Simulation summary

HSE12s run on NbMnRuIr (F-43m), -0.5% (111) biaxial strain finished: calculated energy gap = 0.00 eV
HSE06 hybrid DFT run on ordered Cd0.25Hg0.5Zn0.25S (Amm2) finished: calculated energy gap = 1.34 eV